Computed values

DFT-PBE predicts that Fe₂MnNi (No. 10) (remark: not the ground state) has a magnetic moment of 1.11 Bohr magnetons per atom.
DFT-r2SCAN gives NbCoNiAl (No. 99) a magnetic moment of 0.08 Bohr magnetons per atom.
r2SCAN+rVV10 predicts that FeCo₂Ni (No. 12) has a magnetic moment of 1.79 Bohr magnetons per atom.
DFT-PBEsol predicts that CoSi (No. 62) has a magnetic moment of 0.11 Bohr magnetons per atom.
PBE+rVV10L predicts that gamma-Ni has a magnetic moment of 0.61 Bohr magnetons per atom. In experiments on it, the saturation moment per atom is 0.6 μB (bulk value).
WC predicts that MnZn (No. 221) (+2% biaxial strain in the (110) plane, other dimensions held) has a magnetic moment of 1.46 Bohr magnetons per atom.
DFT-PBEsol predicts that HgVAl4Se8 (F-43m) has a magnetic moment of 0.21 Bohr magnetons per atom.
DFT-PBEsol gives Cd₄MnSe₅ (No. 160) (at 2 GPa) a magnetic moment of 0.50 Bohr magnetons per atom.
DFT-PBEsol gives eta-Fe₂C (+3% biaxial strain in the (100) plane) a magnetic moment of 1.09 Bohr magnetons per atom. When unstrained Fe2C (ε) is measured, the saturation moment per atom is 1.15 μB.
DFT (LDA) gives CoAgAl₂ (No. 123) (spins alternating (100) planes) a magnetic moment of 0.00 Bohr magnetons per atom.
DFT-r2SCAN predicts that NaCr₃Ni₂O₈ (No. 8) has a magnetic moment of 0.50 Bohr magnetons per atom.
DFT-PBE gives Ce2Pt2CdPb (Cm) (+4.5% biaxial strain in the (001) plane) a magnetic moment of 0.24 Bohr magnetons per atom.
DFT-HSE06 gives Ni4TiSnO8 (F-43m) (remark: not the ground state) a magnetic moment of 0.57 Bohr magnetons per atom.
DFT-r2SCAN predicts that L12 PtNi₃ (No. 221) has a magnetic moment of 0.71 Bohr magnetons per atom. When PtNi3 (Pm-3m) is measured, the saturation moment per atom is 0.38 μB (Cu3Au type (L1_2), ordered, annealed, ordered; extrapolated to 0 K).
DFT-r2SCAN gives SrBaDySbO₆ (No. 216) a magnetic moment of 0.50 Bohr magnetons per atom.
PBE+U predicts that EuWC₂ (No. 62) has a magnetic moment of 1.74 Bohr magnetons per atom.